## α-quartz SiO2 in P3221, As on Si's site next to C on O's site, charge 0, C1 symmetry, local vibrational mode: the highest of 2, mainly a stretch of O-C
PBEsol at r2SCAN's lattice results
remark: its lab check passed, but had no case like this
harmonic wavenumber: 1322 cm-1

## gaseous GeO(OH)⁻, singlet, anion of: hydroxooxogermanium
ωB97X-D3(BJ) results
harmonic wavenumber (mode 1 of 6 in ascending order): 259 cm-1
harmonic wavenumber (mode 2 of 6 in ascending order): 511 cm-1
harmonic wavenumber (mode 3 of 6 in ascending order): 544 cm-1
harmonic wavenumber (mode 4 of 6 in ascending order): 864 cm-1
harmonic wavenumber (mode 5 of 6 in ascending order): 893 cm-1
harmonic wavenumber (mode 6 of 6 in ascending order): 3809 cm-1